crystal	system	method	remark	defect level (+5/+4) above EV of a-InGaZnO4 [eV]
an O vacancy with added N near the interface of amorphous SiO2 on amorphous InGaZnO4	1.2 Å into the amorphous InGaZnO4 from interface 2	HISS	one site in one model; the defect moves or rebonds away from this site; includes a wider rearrangement of the stack; an unsure charge correction; the same calculation in HSE06 missed its lab check	1.75